First-principles data

zinc blende Si0.5Ge0.5, substitutional Re on the Si site, -1 charge state in the ordered alloy; DFT-r2SCAN (remark: such values missed their lab check; one k-point can split like atoms by about 0.3 eV; the frozen core may make Si's shifts 10 to 20% too large); initial-state Si 2p binding-energy shift from the perfect crystal (mean over 12 atoms 3.9 Å from the defect's centre) -0.33 eV
orthorhombic MoN in #62, vacancy-mediated migration of W, on the Mo site, paired with a V_Mo, axes b < c < a; HSE06 on r2SCAN geometries (remark: not checked against measurements; the perfect host can distort, which makes this less sure; a hybrid on so coarse a k-mesh is unreliable in a metal; activation energies built on it missed their lab check); migration barrier (along [100]) 2.65 eV
ZnO, substitutional Au on the Zn site, charge -1, atom: O with 3 Zn at 1.90 to 1.91 Å, 2.7 Å from the defect; DFT-r2SCAN; Bader charge of O (ground state) -1.25 e; change in the Bader charge of O (from the perfect crystal) 0.02 e
electron-attachment-induced cleavage of vapor-phase SiHFI2 into neutral SiHI2 and the atomic fluorine anion; ωB97M-V//ωB97X-D3(BJ) (remark: not checked against measurements); thermochemical threshold energy at 0 K 3.00 eV
clean TiSi2(001) with the C54 structure, MoO2Cl2 adsorbed on a full inhibitor layer of (dimethylamino)trimethylsilane (bound by SiMe3(NMe2) → SiC3H9* + C2H6N*; 1.3 per nm²), less one molecule per cell,, slab cell with a surface area of 1.57 nm²; r2SCAN+rVV10 (remark: the slab has a lower form); shortest distance from the molecule's Mo to the surface's Si 2.39 Å; shortest distance from the molecule's O to the surface's Ti 1.86 Å; height of the precursor's Mo above the undisturbed layer's top heavy atom -1.4 Å; net Bader charge of the adsorbed molecule -2.49 e
surface reaction NH2(a) → NH(a) + H(a) on the N termination of ε-TaN(10-11); harmonic transition-state theory on r2SCAN+rVV10//rev-vdW-DF2 (remark: the same calculation in rev-vdW-DF2 missed its lab check on barriers); log10 of the forward rate constant in s⁻¹ (200 °C) 3.9; log10 of the forward rate constant in s⁻¹ (300 °C) 5.5; log10 of the forward rate constant in s⁻¹ (400 °C) 6.7; log10 of the backward rate constant in s⁻¹ (300 °C, per site at unit coverages) -1.4
short-circuited Ru(0001)/Pca2_1-Hf0.5Zr0.5O2(111)/Ru(0001) heterostructure, 6 cation planes thick, ordered alloy, hcp Ru strained to fit the film, abrupt single-domain model, polarization counted from cubic fluorite, polarized from bottom to top, with one O vacancy just above cation plane 5 from the bottom (by its place in the cubic fluorite), on a site that is threefold in the bulk, one per 45 Å², neutral cell; RPBE on r2SCAN+rVV10 geometries (remark: not checked against measurements); vacancy formation energy (relative to O2 at 0 K, uncorrected) 4.93 eV
the second intermediate in the aqueous cleavage of the In-P bond of In(OH)2(H2O)-PH2 (a cluster model of InP) by HF, no further explicit waters, etchant at 1 mol/L, a path on which the metal first binds the new group; at this point: with the bond whole and a new group other than water on the metal; ωB97M-V/SMD//B3LYP-D4; In-P Wiberg bond order (bond to the leaving group) 0.47; intrinsic atomic orbital charge on the central In 1.53 e; intrinsic atomic orbital charge on the leaving P 0.21 e; In-F Wiberg bond order (new bond) 0.42
the aqueous cleavage of the B-O bond of [B(OH)3-OSiH3]⁻ (a cluster model of borosilicate glass) by H3PO4, 3 further explicit waters, etchant at 1 mol/L, dissociative path; PBE0-D3(BJ)/SMD//B3LYP-D4 (remark: this method missed its lab check); Gibbs energy of the reactant complex relative to the separated reactants (25 °C) -20.2 kJ/mol; Gibbs energy of the first transition state relative to the separated reactants (B-O breaks, 25 °C) -1.2 kJ/mol; Gibbs energy of the intermediate relative to the separated reactants (with the bond broken and nothing in its place, 25 °C) -47.0 kJ/mol; Gibbs energy of the second transition state relative to the separated reactants (B-O forms, 25 °C) -3.8 kJ/mol; Gibbs energy of the product complex relative to the separated reactants (25 °C) -13.5 kJ/mol
electron-induced fragmentation of gas-phase PS into S⁺, a neutral phosphorus atom and 2 outgoing electrons; ωB97M-V//ωB97X-D3(BJ) (remark: not checked against measurements; unsure, as CCSD(T) disagrees); thermochemical threshold energy at 0 K 14.99 eV
gaseous PtOBr⁻, triplet, anion of: bromooxoplatinum; ωB97X-D3(BJ); harmonic wavenumber (mode 1 of 4 in ascending order) 125 cm-1; harmonic wavenumber (mode 2 of 4 in ascending order) 126 cm-1; harmonic wavenumber (mode 3 of 4 in ascending order) 229 cm-1; harmonic wavenumber (mode 4 of 4 in ascending order) 848 cm-1
surface reaction CO(ad) → C(ad) + O(ad) on Mo(110) with coadsorbed carbon at 8.9 atoms/nm², lateral cell area: 1.12 nm²; rev-vdW-DF2 (remark: this method missed its lab check on clean surfaces' barriers; the layer has a lower arrangement that the search missed; the surface itself rearranges; the layer rearranges into a higher form than its reference, and a lower one may exist; may include a further rebuilding of the surface; any barrier to entering the layer is left out); energy of the transition state relative to the gas-phase reactant -1.60 eV